DFT (PBE) gives AlInScN3 (space group No. 44) a lattice constant a of 3.127 angstrom, a lattice parameter b of 4.529 angstrom, a lattice constant c of 9.403 angstrom, a D_calc of 5.706 g cm⁻³, a mean nearest-neighbour (NN) spacing of 2.141 angstrom and a mean separation ⟨d⟩ between scandium and its 6 closest neighbors of 2.251 angstrom.